Calculated properties

crystal & symmetry & system & functional & remark & principal ¹⁷O hyperfine value (smallest in size) [MHz] & principal ¹⁷O hyperfine value (middle in size) [MHz] & principal ¹⁷O hyperfine value (largest in size) [MHz] & core-polarization part of the isotropic ¹⁷O hyperfine coupling [MHz] \\
\hline
monoclinic HfO$_{2}$ & P2$_{1}$/c, no. 14 & manganese-for-hafnium substitution (MnHf), charge 0, spin 3/2, about C1 symmetry, nucleus: O with 1 Mn at 2.05 Å and 3 Hf at 2.16 to 2.27 Å, 2.05 Å from the atom with the most spin & HSE06 & - & -2.03 & -2.33 & 3.95 & -1.27 \\
rutile GeO2 & P42/mnm & Al on Ge's site, charge 0, spin 1/2, about Cs symmetry, nucleus: O with 1 Al at 1.97 Å and 2 Ge at 1.98 to 2.02 Å, with the most spin & HSE06 & - & 64.6 & 66.8 & -295 & 103 \\
tetragonal SrTiO3 & I4/mcm & vacancy of O next to a vacancy of Sr, charge +1, spin 1/2, on the O site with 4 Sr and 2 Ti at a mean 2.49 Å, about C1 symmetry, nucleus: O with 2 Ti at 1.93 to 2.30 Å and 3 Sr at 2.58 to 2.94 Å, with the most spin, mean of 2 alike & HSE06 & this charge is never the stable one; some of the distortion may be the host's own & 27.4 & 29.3 & -200 & 66.8 \\
ZnO & - & ruthenium-for-zinc substitution (RuZn), charge +3, spin 1/2, about Cs symmetry, nucleus: O with 1 Ru at 1.84 Å and 3 Zn at 2.12 to 2.17 Å, 1.84 Å from the atom with the most spin, mean of 2 alike & HSE06 & - & 2.33 & 6.21 & -16.5 & 0.97 \\
sinoite (Si$_{2}$N$_{2}$O) & - & boron-for-silicon substitution (BSi), charge +1, spin 1, about C1 symmetry, nucleus: O with 2 Si at 1.61 to 1.65 Å, 2.68 Å from the atom with the most spin & HSE06 & - & -3.77 & -4.08 & -10.6 & 1.72 \\
beta-Ga2O3 & C2/m & vacancy of Ga, charge -2, spin 1/2, on the Ga site with 4 O at a mean 1.84 Å, about Cs symmetry, nucleus: O with 4 Ga at 1.87 to 2.10 Å, 2.72 Å from the atom with the most spin, mean of 2 alike & HSE06 & the state is in doubt & 0.64 & 0.76 & -14.1 & 3.85 \\
α-Al$_{2}$O$_{3}$ & - & interstitial hydrogen complexed with interstitial hydrogen (H$_{\mathrm{i}}$–H$_{\mathrm{i}}$), charge -1, spin 1/2, about C1 symmetry, nucleus: O with 4 Al at 1.86 to 1.95 Å and 1 H at 2.03 Å, 2.03 Å from the atom with the most spin & HSE06 & this charge is never the stable one & -29.8 & -29.8 & -57.8 & 6.87 \\
rutile TiO$_{2}$ & - & copper-for-titanium substitution (CuTi), charge 0, spin 3/2, about C1 symmetry, nucleus: O with 2 Ti at 1.87 to 1.98 Å and 1 Cu at 1.97 Å, 1.97 Å from the atom with the most spin, mean of 2 alike & HSE06 & a lower, rearranged state exists & -16.0 & -17.6 & -36.5 & 5.80 \\
bixbyite In$_{2}$O$_{3}$ & - & scandium-for-indium substitution (ScIn), charge +1, spin 1/2, on the In site with 6 O at a mean 2.19 Å, about C1 symmetry, nucleus: O with 3 In at 2.10 to 2.28 Å and 1 Sc at 2.17 Å, 2.67 Å from the atom with the most spin & HSE06 & - & 9.76 & 10.3 & -51.1 & 17.7 \\
MgO & - & carbon-for-oxygen substitution (CO), charge +2, spin 1, about C2v symmetry, nucleus: O with 6 Mg at 2.08 to 2.14 Å, 3.27 Å from the atom with the most spin, mean of 4 alike & HSE06 & this charge is never the stable one & -0.44 & -0.49 & -3.48 & 0.64 \\
cubic Y2O3 & Ia-3 & N on O's site, charge 0, spin 1/2, about C1 symmetry, nucleus: O with 4 Y at 2.26 to 2.33 Å, 3.04 Å from the atom with the most spin & HSE06 & - & -4.10 & -4.14 & -17.9 & 3.72 \\
α-quartz SiO$_{2}$ & - & nitrogen-for-oxygen substitution complexed with an arsenic-for-silicon substitution (NO–AsSi), charge +1, spin 1/2, about C1 symmetry, nucleus: O with 2 Si at 1.59 to 1.62 Å, 2.63 Å from the atom with the most spin & HSE06 & - & -0.41 & -0.92 & -4.74 & 0.79 \\
InGaZnO$_{4}$ & P2/m, no. 10 & vanadium-for-gallium substitution, Ga and Zn ordered in rows, charge +1, spin 1/2, about Cs symmetry, nucleus: O with 1 V at 1.92 Å and 3 In at 2.21 to 2.29 Å, 1.92 Å from the atom with the most spin & HSE06 & - & -6.32 & 6.64 & 7.42 & 1.15 \\
HfSiO4 & I41/amd & vacancy of Hf, charge +1, spin 1/2, about C1 symmetry, nucleus: O with 1 Si at 1.60 Å and 2 Hf at 2.14 to 2.29 Å, 2.76 Å from the atom with the most spin & HSE06 & the state is in doubt & 2.94 & 3.09 & -11.1 & 3.70 \\
monoclinic ZrO2 & P21/c & Fe on Zr's site, charge +1, spin 5/2, about C1 symmetry, nucleus: O with 1 Fe at 2.22 Å and 2 Zr at 2.25 to 2.28 Å, 2.22 Å from the atom with the most spin & HSE06 & - & 1.95 & 10.3 & -67.3 & 23.9 \\
rutile SnO$_{2}$ & P4$_{2}$/mnm, no. 136 & nitrogen-for-oxygen substitution (NO), charge 0, spin 1/2, about C2v symmetry, nucleus: O with 3 Sn at 2.04 to 2.08 Å, 2.66 Å from the atom with the most spin & HSE06 & - & 3.45 & 6.51 & 7.31 & 0.13 \\
HfZrO4 & Pc & F on O's site next to interstitial H, polar orthorhombic phase, Hf and Zr in alternate (001) planes, charge -1, spin 1/2, on the O site with 1 Hf and 2 Zr at a mean 2.11 Å, about C1 symmetry, nucleus: O with 2 Zr at 2.06 to 2.17 Å and 1 Hf at 2.11 Å, 3.71 Å from the atom with the most spin & HSE06 & this charge is never the stable one & 0.08 & 0.28 & -9.30 & 1.99 \\
ZrSiO4 & I41/amd & N on O's site, charge 0, spin 1/2, about Cs symmetry, nucleus: O with 1 Si at 1.63 Å and 2 Zr at 2.13 to 2.29 Å, 2.83 Å from the atom with the most spin, mean of 2 alike & HSE06 & - & -4.00 & -4.13 & -15.3 & 2.81 \\